{"formula": "2H-CrS2", "sg": "P63/mmc", "xc": "HSE06 hybrid DFT", "computed Eg (direct) [eV]": 1.08}
{"formula": "LaH(CN2)", "sg": "P21/m", "xc": "r2SCAN meta-GGA", "formation energy from the elements [eV per atom]": -0.89}